Calculated properties

r2SCAN run on Sr2Pd4ZnGa3 (space group P-4m2) finished: Bader partial charge averaged over Sr sites = 1.42 e, Bader partial charge averaged over Pd sites = -0.89 e, Bader partial charge averaged over Zn sites = 0.17 e, Bader partial charge averaged over Ga sites = 0.18 e